Simulation summary

diffusion of the pair of substitutional S and a vacancy on Si sites along the (131) twin boundary in C54 TiSi2 (a, b, c in order of increasing length) was studied in PBEsol (remark: not checked against measurements), where its segregation energy from the same defect in bulk TiSi2 (negative if bound) equals -1.38 eV.

Within PBEsol on rescaled r2SCAN geometries, the fluorine interstitial in titanium(IV) carbide in Fm-3m (host C forced off its site and replaced there by F, exposed to 1 bar F$_2$ gas, compound formation suppressed) (remark: not checked against measurements; beyond the dilute limit, so only a formal value) is found to have a log10 of the solubility in F atoms per host atom (100 °C) of 7.0, a log10 of the solubility in F atoms per host atom (400 °C) of 2.3 and a log10 of the solubility in F atoms per host atom (800 °C) of 0.1.

Within PBEsol, polar orthorhombic HfO$_2$ (space group Pca2_1) with 6.25% of the cations replaced by Ca and 12.5% by Ta (no applied stress, one SQS realization with cell contents Hf$_{26}$Ta$_4$Ca$_2$O$_{64}$) (remark: not checked against measurements) is found to have a Hill bulk modulus of 208 GPa and a Hill shear modulus of 102 GPa.

Within PBEsol (partly with r2SCAN force constants) + T-matrix, zirconium replacing tin in rutile tin(IV) oxide in P4$_2$/mnm (neutral charge state) (remark: not checked against measurements) is found to have a lowest resonant phonon-scattering frequency (sharp or broad, from the scattering phase shifts) of 2.5 THz.

Within r2SCAN+rVV10 on rev-vdW-DF2 geometries, an ordered monolayer of the thiol C11H22S (R-SH → RS* + ½ H2, R = undec-10-enyl) on bare Ta(110) (remark: this kind of calculation missed its lab check) is found to have a packing density with the lowest energy per molecule (out of 3.72, 4.35 and 5.21) of 3.72 molecules/nm².

Arsenic replacing oxygen in m-zirconium(IV) oxide (O site with Zr coordination number 3 and average bond distance 2.09 Å, supercell moment 1 μB for charge 0, 0 μB for charge -1) was studied in r²SCAN (remark: it has rearranged away from the named sites; one charge is never the lowest (negative U); such energies were too low in their lab check), where its vertical emission energy if radiative (electron capture at charge 0) equals 0.67 eV and its vertical photoionization energy (electron release from charge -1) equals 2.34 eV.

the gas-phase RhHCl$_2$···AlH$_3$ adduct formed prior to ligand exchange to RhH$_2$Cl and AlH$_2$Cl (triplet spin state) was studied in PW6B95-D3(BJ)//ωB97X-D3(BJ) (remark: not checked against measurements), where its enthalpy at 298 K relative to the separated reactants equals -97.9 kJ/mol.

Within LAK on r2SCAN geometries, a Ga atom (bonded to 4 O; 3.94 Å from the defect) at an O vacancy (charge +2; the missing O was bonded to 3 In; nearest metals In at 2.3 Å, In at 2.4 Å, In at 2.8 Å, In at 3.6 Å and In at 3.6 Å) in amorphous oxide with a metal composition of In:Ga:Zn = 4:1:1 (remark: such values missed their lab check; a learned potential made the glass; includes a lasting rearrangement of the glass) is found to have a quadrupole coupling C_Q of ⁷¹Ga of 16.7 MHz.